Simulation summary

When SnSi5C6 (Cm) (uniaxial [001] strain of +0.75%) is calculated with PBE, the a-axis lattice constant is 16.53 Å, the b is 3.164 Å, the unit-cell parameter c is 5.249 Å, the theoretical density is 4.008 g/cm3, the ⟨d_NN⟩ is 1.912 Å and the shortest center-to-vertex distance in the C coordination polyhedron is 1.839 Å.